Calculated properties

| Crystal | System | Method | Remark | Zn 1s BE shift (initial state only) vs. mean Zn BE of the defect-free film [eV] | Defect-induced initial-state shift in the Zn 1s binding energy of the same atom [eV] |
|---|---|---|---|---|---|
| amorphous In-Ga-Zn-O (In:Ga:Zn = 1:3:6) | Zn atom (bonded to 4 O; 3.73 Å from the defect) at an O vacancy (charge 0; the missing O was bonded to 1 Ga and 2 Zn; nearest metals Zn at 1.3 Å, Ga at 1.6 Å, Ga at 2.8 Å, Zn at 2.9 Å and Zn at 3.4 Å) | r2SCAN | not checked against measurements; a learned potential made the glass; with the core hole its sign may differ | -0.03 | -0.20 |
| amorphous Ga-Zn mixed oxide with a molar Ga-to-Zn ratio of 1:1 | Zn atom (bonded to 4 O; 3.64 Å from the defect) at an O vacancy (charge 0; the missing O was bonded to 2 Ga and 1 Zn; nearest metals Ga at 1.2 Å, Ga at 1.7 Å, Zn at 2.7 Å, Ga at 3.1 Å and Zn at 3.3 Å) | r2SCAN | not checked against measurements; a learned potential made the glass; with the core hole its sign may differ | 0.07 | -0.08 |
| amorphous In-Ga-Zn-O (In:Ga:Zn = 2:1:3) | Zn atom (bonded to 4 O; 1.91 Å from the defect) at an O vacancy (charge 0; the missing O was bonded to 2 In and 2 Zn; nearest metals Zn at 1.4 Å, In at 1.8 Å, Zn at 1.9 Å, In at 2.5 Å and In at 3.5 Å) | r2SCAN | not checked against measurements; a learned potential made the glass; with the core hole its sign may differ | 0.79 | 0.59 |
| amorphous Ga-Zn mixed oxide with a molar Ga-to-Zn ratio of 2:1 | Zn atom (bonded to 4 O; 3.28 Å from the defect) at an O vacancy (charge +2; the missing O was bonded to 2 Ga and 1 Zn; nearest metals Zn at 1.8 Å, Ga at 2.1 Å, Ga at 2.6 Å, Zn at 3.0 Å and Ga at 3.3 Å) | r2SCAN | not checked against measurements; a learned potential made the glass; without the cell's charged background, about 0.2 eV higher per unit of positive charge; with the core hole its sign may differ | -0.32 | 0.07 |
| amorphous In-Ga-Zn-O (In:Ga:Zn = 5:1:6) | Zn atom (bonded to 5 O; 3.20 Å from the defect) at an O vacancy with one H 2.4 Å away (charge -1; as H on metal; the missing O was bonded to 1 In and 2 Zn; the metals nearest to the vacant site are Zn at 1.5 Å, Zn at 1.6 Å, In at 2.4 Å, Zn at 2.8 Å and Zn at 2.9 Å) | r2SCAN | not checked against measurements; a learned potential made the glass; it may ionize in a larger cell; metals trap two of the electrons, and in HSE06 such forms are almost never as stable as charge +1; without the cell's charged background, about 0.2 eV higher per unit of positive charge; with the core hole its sign may differ | -0.10 | -0.08 |
| amorphous In-Zn mixed oxide with a molar In-to-Zn ratio of 1:5 | Zn atom (neighbours O at 1.91, 1.96 and 2.13 Å; H at 1.79 Å; nearest metal Zn at 2.67 Å; 1.79 Å from the defect) at an O vacancy holding one H (charge -1; as H on metal; the missing O was bonded to 1 In and 3 Zn; nearest metals Zn at 1.8 Å, Zn at 2.0 Å, Zn at 2.2 Å, In at 2.7 Å and Zn at 3.0 Å) | r2SCAN | not checked against measurements; a learned potential made the glass; it may ionize in a larger cell; metals trap two of the electrons, and in HSE06 such forms are almost never as stable as charge +1; includes a lasting rearrangement of the glass; without the cell's charged background, about 0.2 eV higher per unit of positive charge; with the core hole its sign may differ | 0.70 | 0.62 |
| amorphous Ga-Zn mixed oxide with a molar Ga-to-Zn ratio of 1:2 | Zn atom (bonded to 4 O; to 5 O without the defect; 3.36 Å from the defect) at an O vacancy holding one H (charge -1; as H on metal; the missing O was bonded to 4 Zn; nearest metals Zn at 1.8 Å, Zn at 1.8 Å, Zn at 2.0 Å, Zn at 2.2 Å and Ga at 3.1 Å) | r2SCAN | not checked against measurements; a learned potential made the glass; it may ionize in a larger cell; metals trap two of the electrons, and in HSE06 such forms are almost never as stable as charge +1; without the cell's charged background, about 0.2 eV higher per unit of positive charge; with the core hole its sign may differ | 0.63 | 0.21 |
| amorphous Ga-Zn mixed oxide with a molar Ga-to-Zn ratio of 1:5 | Zn atom (neighbours O at 1.92, 2.05 and 2.12 Å; H at 1.63 Å; nearest metal Zn at 2.95 Å; 1.63 Å from the defect) at an O vacancy holding one H (charge +1; as H on metal; the missing O was bonded to 4 Zn; nearest metals Zn at 1.8 Å, Zn at 1.9 Å, Zn at 2.6 Å, Zn at 2.7 Å and Zn at 3.1 Å) | r2SCAN | not checked against measurements; a learned potential made the glass; without the cell's charged background, about 0.2 eV higher per unit of positive charge; with the core hole its sign may differ | 1.05 | 0.64 |
| amorphous In-Zn mixed oxide with a molar In-to-Zn ratio of 2:1 | Zn atom (bonded to 3 O; to 4 O without the defect; 2.75 Å from the defect) at interstitial H (charge -1; as a hydroxyl; nearest metals In at 2.4 Å, In at 2.6 Å, Zn at 2.7 Å, Zn at 2.7 Å and In at 2.8 Å) | r2SCAN | not checked against measurements; a learned potential made the glass; it may ionize in a larger cell; metals trap two of the electrons, and in HSE06 such forms are almost never as stable as charge +1; without the cell's charged background, about 0.2 eV higher per unit of positive charge; with the core hole its sign may differ | 0.66 | 0.87 |
| amorphous In-Ga-Zn-O (In:Ga:Zn = 4:2:3) | Zn atom (bonded to 4 O; to 5 O without the defect; 2.31 Å from the defect) at an O vacancy (charge +2; the missing O was bonded to 2 In, 1 Ga and 1 Zn; nearest metals In at 2.1 Å, Zn at 2.3 Å, Ga at 2.5 Å, In at 2.7 Å and In at 3.4 Å) | r2SCAN | not checked against measurements; a learned potential made the glass; without the cell's charged background, about 0.2 eV higher per unit of positive charge; with the core hole its sign may differ | 0.49 | 0.48 |
| amorphous In-Ga-Zn-O (In:Ga:Zn = 3:1:1) | Zn atom (bonded to 3 O; 3.54 Å from the defect) at an O vacancy (charge 0; the missing O was bonded to 2 In and 2 Zn; nearest metals Zn at 1.5 Å, In at 1.9 Å, In at 2.3 Å, Zn at 2.3 Å and Zn at 3.5 Å) | r2SCAN | not checked against measurements; a learned potential made the glass; it may ionize in a larger cell; with the core hole its sign may differ | 0.87 | 0.05 |
| amorphous In-Ga-Zn-O (In:Ga:Zn = 1:1:2) | Zn atom (bonded to 4 O; 3.38 Å from the defect) at an O vacancy holding two H (charge +2; as one H on metal and a hydroxyl; the missing O was bonded to 1 Ga and 2 Zn; nearest metals Ga at 1.9 Å, Zn at 2.0 Å, Zn at 2.5 Å, Ga at 3.3 Å and Zn at 3.4 Å) | r2SCAN | not checked against measurements; a learned potential made the glass; without the cell's charged background, about 0.2 eV higher per unit of positive charge; with the core hole its sign may differ | 0.04 | 0.08 |
| amorphous In-Ga-Zn-O (In:Ga:Zn = 5:1:3) | Zn atom (bonded to 3 O; to 4 O without the defect; 1.47 Å from the defect) at an O vacancy (charge 0; the missing O was bonded to 2 In and 2 Zn; nearest metals Zn at 1.5 Å, In at 1.9 Å, In at 2.0 Å, Zn at 2.9 Å and Zn at 3.5 Å) | r2SCAN | not checked against measurements; a learned potential made the glass; the structure isn't a minimum in HSE06; with the core hole its sign may differ | 0.88 | 0.97 |
| amorphous In-Zn mixed oxide with a molar In-to-Zn ratio of 1:2 | Zn atom (bonded to 3 O and 1 H; to 4 O without the defect; 1.88 Å from the defect) at interstitial H (charge -1; as H on metal; nearest metals Zn at 1.6 Å, Zn at 1.9 Å, In at 2.2 Å, Zn at 3.0 Å and In at 3.4 Å) | r2SCAN | not checked against measurements; a learned potential made the glass; usually not the lowest form at this charge; without the cell's charged background, about 0.2 eV higher per unit of positive charge; with the core hole its sign may differ | 0.70 | 0.50 |
| amorphous In-Ga-Zn-O (In:Ga:Zn = 1:2:1) | Zn atom (bonded to 4 O; 3.93 Å from the defect) at interstitial H (charge -1; as a hydroxyl; nearest metals Ga at 2.5 Å, In at 2.7 Å, In at 3.0 Å, Ga at 3.1 Å and Zn at 3.1 Å) | r2SCAN | not checked against measurements; a learned potential made the glass; it may ionize in a larger cell; metals trap two of the electrons, and in HSE06 such forms are almost never as stable as charge +1; without the cell's charged background, about 0.2 eV higher per unit of positive charge; with the core hole its sign may differ | -0.01 | -0.12 |
| amorphous In-Zn oxide (In:Zn = 1:3) | Zn atom (bonded to 4 O; 3.61 Å from the defect) at interstitial H (charge -1; as a hydroxyl; nearest metals Zn at 2.3 Å, Zn at 2.4 Å, Zn at 2.4 Å, In at 2.7 Å and Zn at 2.8 Å) | r2SCAN | not checked against measurements; a learned potential made the glass; it may ionize in a larger cell; metals trap two of the electrons, and in HSE06 such forms are almost never as stable as charge +1; includes a lasting rearrangement of the glass; without the cell's charged background, about 0.2 eV higher per unit of positive charge; with the core hole its sign may differ | -0.11 | -0.21 |